[PBEsol] La2ZnGa (space group Pmm2, #25): lowest optical phonon frequency at Γ (imaginary shown as negative) = 43.10 cm⁻¹
[PBEsol] ZrPd2P2 (space group P-3m1, #164): lowest optical phonon frequency at Γ (imaginary shown as negative) = 127.5 cm⁻¹, phonon resistivity ρ_ph perpendicular to c at T = 300 K = 22.75 μΩ-cm, c-axis resistivity due to electron-phonon scattering at 300 K = 18.50 μΩ-cm, EPC constant λ = 0.568, electron mean free path (EMFP) at 300 K = 4.493 nm
[r2SCAN] Mg2OS (space group Pmmn), at 2 GPa: lowest optical phonon frequency at Γ (imaginary shown as negative) = 125.0 cm⁻¹, directionally averaged lattice thermal conductivity κ_L at 300 K = 10.50 W/mK, directionally averaged lattice thermal conductivity at 300 K without isotope scattering = 10.88 W/mK
[PET-MAD-S 1.6 (machine-learned potential)] W3Te4 (space group P63/m, #176), same cell size and shape as Nb3Te4: lowest optical phonon frequency at Γ (imaginary shown as negative) = -69.03 cm⁻¹
[MACE-MPA-0 (machine-learned potential)] Cu3Au-type Au3Li: lowest optical phonon frequency at Γ (imaginary shown as negative) = 74.32 cm⁻¹
[PBEsol] CdHg5S2Se4 (space group P1), +1% biaxial strain in the (001) plane, other dimensions held: lowest optical phonon frequency at Γ (imaginary shown as negative) = 23.51 cm⁻¹
[PET-OMAD-S+D3(BJ) (machine-learned potential)] RbICl2 (space group P63/mmc, #194): lowest optical phonon frequency at Γ (imaginary shown as negative) = -36.79 cm⁻¹
[MACE-MPA-0 (machine-learned potential)] Ti4ZnC2P (space group P-6m2, #187): lowest optical phonon frequency at Γ (imaginary shown as negative) = 91.23 cm⁻¹
[HSE06+D3(BJ)] ZrPtS3Te (space group P3m1, #156): lowest optical phonon frequency at Γ (imaginary shown as negative) = 37.91 cm⁻¹
[HSE06+D3(BJ)] ZrSnPtS6 (space group P3m1), +1.5% shear strain between [11-20] and [1-100]: lowest optical phonon frequency at Γ (imaginary shown as negative) = 30.87 cm⁻¹
[HSE06] NbPt2 (space group Immm, #71), (001) in-plane biaxial strain of +1.6%, no out-of-plane cell relaxation: lowest optical phonon frequency at Γ (imaginary shown as negative) = 98.52 cm⁻¹
[PET-MAD-S 1.6 (machine-learned potential)] Ag8SF6 (space group R-3), +1.5% biaxial strain in the (10-10) plane, other dimensions held: lowest optical phonon frequency at Γ (imaginary shown as negative) = 22.49 cm⁻¹
[HSE06] RbScO2 (space group P63/mmc, #194): lowest optical phonon frequency at Γ (imaginary shown as negative) = 67.70 cm⁻¹
[r2SCAN+D3(BJ)] BiGaSb2S6 (space group R3m, #160): lowest optical phonon frequency at Γ (imaginary shown as negative) = -29.03 cm⁻¹
[PBEsol] TiO2(B), +1.5% [001] uniaxial strain: lowest optical phonon frequency at Γ (imaginary shown as negative) = 127.9 cm⁻¹, ε_∞ (isotropic average) = 6.055, polarization-averaged long-wavelength refractive index = 2.461 [measured: unstrained TiO2 (phase not stated): refractive index = 2.584 (single crystal); unstrained TiO2 (rutile, P42/mnm): electronic permittivity = 7.33 (low temperature)]
[HSE06] RuCuAl (space group P-3m1, #164): lowest optical phonon frequency at Γ (imaginary shown as negative) = 102.9 cm⁻¹
[HSE06] B5PAs2Sb2 (space group Imm2, #44): lowest optical phonon frequency at Γ (imaginary shown as negative) = 102.7 cm⁻¹
[HSE06] MgZrNi2 (space group Fm-3m), +1.5% shear strain between [001] and [110]: lowest optical phonon frequency at Γ (imaginary shown as negative) = 99.98 cm⁻¹
[r2SCAN] Mg2CdZn2S5 (space group R3m): lowest optical phonon frequency at Γ (imaginary shown as negative) = 34.07 cm⁻¹
[PET-MAD-S 1.6 (machine-learned potential)] NiAs-type AlAs (space group P63/mmc), -2.4% biaxial strain in the (0001) plane: lowest optical phonon frequency at Γ (imaginary shown as negative) = 157.2 cm⁻¹
[PET-OMat-S (machine-learned potential)] ordered GaAs0.5Sb0.5 (space group Cm, #8), +3% [100] uniaxial strain: lowest optical phonon frequency at Γ (imaginary shown as negative) = 47.02 cm⁻¹
[PBEsol] Bi2SeS (space group R3m): lowest optical phonon frequency at Γ (imaginary shown as negative) = 35.52 cm⁻¹
[PBEsol] KZrF5 (space group Immm, #71), -1.5% equibiaxial strain in (001): lowest optical phonon frequency at Γ (imaginary shown as negative) = 29.03 cm⁻¹, ε_∞ (isotropic average) = 1.959, polarization-averaged long-wavelength refractive index = 1.399
[PBEsol] ZnSe (space group P63/mmc): lowest optical phonon frequency at Γ (imaginary shown as negative) = 51.50 cm⁻¹
[r2SCAN] CaMg2Ag2 (space group I4/mmm, #139), (100) in-plane biaxial strain of +2%, no out-of-plane cell relaxation: lowest optical phonon frequency at Γ (imaginary shown as negative) = 77.33 cm⁻¹
[HSE06] C11b HfPd2: lowest optical phonon frequency at Γ (imaginary shown as negative) = 132.4 cm⁻¹
[PBEsol] LaRhP (space group I41md, #109), -2.4% [110] uniaxial strain: lowest optical phonon frequency at Γ (imaginary shown as negative) = 85.80 cm⁻¹
[r2SCAN] ZnCd5S4Te2 (space group P1, #1): lowest optical phonon frequency at Γ (imaginary shown as negative) = 36.82 cm⁻¹
[SevenNet-0 (machine-learned potential)] Rb2NaNbSe4 (space group I-42m, #121): lowest optical phonon frequency at Γ (imaginary shown as negative) = 33.06 cm⁻¹
[PBEsol] YSc4AlN6 (space group Pmmm, #47): lowest optical phonon frequency at Γ (imaginary shown as negative) = -141.9 cm⁻¹
[SevenNet-l3i5 (machine-learned potential)] zinc-blende Si0.5Ge0.5, +2.25% [110] uniaxial strain: lowest optical phonon frequency at Γ (imaginary shown as negative) = 327.6 cm⁻¹
[r2SCAN] Ba3P2S8 (space group R-3m, #166): lowest optical phonon frequency at Γ (imaginary shown as negative) = -34.67 cm⁻¹, ε_∞ (isotropic average) = 4.995, polarization-averaged long-wavelength refractive index = 2.235, n_e − n_o = -0.071